Computed values

PBE0 gives a nitrogen-for-oxygen substitution in zircon (ZrSiO4) (remark: N_O(+5) can rearrange into a lower defect; N_O(+5) may not be converged; the host may rearrange around N_O(+4); the host may rearrange around N_O(+5)) a (5+/4+) thermodynamic transition level above the valence band edge of 1.18 eV.
DD-RSH-CAM predicts that interstitial H in HgCdS2 [Pmn21] has a (+/0) thermodynamic transition level above the valence band edge of 1.60 eV and a (+/0) thermodynamic transition level below the conduction band edge of 0.00 eV.
r2SCAN gives the magnesium–magnesium complex (Mg_Si–Mg_Si) in α-quartz SiO2 (remark: Mg_Si–Mg_Si(-3) may not be converged; Mg_Si–Mg_Si(-4) may not be converged; Mg_Si–Mg_Si can rearrange into a lower defect) a (3−/4−) thermodynamic transition level above the valence band edge of 4.25 eV.
HSE06 predicts that a palladium-on-lanthanum antisite defect in trigonal La1 O6 Pd1 Sb1 [P312] (remark: further charges may be stable) has a (−/2−) thermodynamic transition level above the valence band edge of 3.15 eV and a (−/2−) thermodynamic transition level below the conduction band edge of 0.40 eV.